At the PBEsol level, the (100) surface of ScAu2 (I4/mmm) (8.8 Å film) shows a WF of 4.03 eV.
At the MACE-MPA-0 (machine-learned potential) level, a N atom occupying a C lattice site (NC) (site 3 of 3) in 6H-SiC (P6$_{3}$mc) (1 of 24 replaced) shows an energy of substitution of -0.96 eV.
At the r2SCAN level, the neutral Si vacancy (VSi) in GeSiO$_{4}$ (C222$_{1}$) (supercell of 24 atoms) (remark: doubtful) shows a maximum atom-resolved spin moment of 0.853 Bohr magnetons.
According to HSE06@PBE, zincblende GaAs (F$\bar{4}$3m) has a calculated band gap E$_{g}$ of 0.78 eV. As measured, it has a band gap of 1.5 eV (0 K).
At the r2SCAN level, a F atom occupying an O lattice site (FO) in RuO$_{2}$ (P4$_{2}$/mnm) (1 of 16 replaced) shows an energy of substitution of -0.73 eV.
At the PBEsol level, the (001) facet of Cu (Fm$\bar{3}$m) (film thickness 5.4 Å) shows a mean nearest-neighbour distance of 2.500 Å, a film thickness (nucleus to nucleus) of 3.492 Å and a minimum interatomic distance of 2.500 Å.
According to LDA, MoReS4 (Pmma) has a mean density of states in a window of roughly ±0.4 eV centred on E$_{F}$ of 0.415 states/eV per atom.
According to vdW-DF2, a 2D form of r-BN (R3m) (layer count 2) (remark: doubtful) has an E$_{vac}$ − E$_{VBM}$ of 5.98 eV.
According to PBE0@PBE, BaHfTe3 (Pnma) has a calculated band gap E$_{g}$ of 1.50 eV.
According to PBEsol, the (10$\bar{1}$0) facet of AlIn$_{2}$P$_{3}$ (P$\bar{3}$m1) (film thickness 9.8 Å) has a mean nearest-neighbour distance of 2.506 Å, a film thickness (nucleus to nucleus) of 9.217 Å and a minimum interatomic distance of 2.312 Å.
According to PBEsol, a Bi atom occupying a Te lattice site (BiTe) (next to 3 Ti) in a sheet of PtTiSe$_{2}$Te$_{2}$ (1 of 8 replaced) (remark: doubtful) has a WF of 4.88 eV.
At the PBEsol level, a Mo atom occupying a W lattice site (MoW) (site 2 of 4) in W$_{4}$Ge$_{3}$Si$_{5}$ (Cm) (1 of 12 replaced) shows a mean density of states in a window of roughly ±0.4 eV centred on E$_{F}$ of 0.177 states/eV per atom.
At the r2SCAN level, the (11$\bar{2}$0) facet of KO$_{3}$Cl phase II (film thickness 11.4 Å) (remark: doubtful) shows an electron affinity χ of 0.92 eV.
At the PBEsol level, the (11$\bar{2}$0) facet of PtKCsCl$_{3}$Br$_{3}$ (R3m) (film thickness 11.2 Å) shows an E$_{vac}$ − E$_{VBM}$ of 6.49 eV.
According to RPBE, the (100) surface of Pt2GeSi (Pmma) (7.5 Å film) (remark: doubtful: it includes the strain energy of another functional's geometry) has a surface energy γ of 0.42 J/m².
According to rev-vdW-DF2, a 2D form of γ-GaSe (R3m) (layer count 3) (remark: doubtful) has an electron affinity χ of 4.37 eV. Experimentally, GaSe (phase not stated) has an electron affinity of 3.35 eV.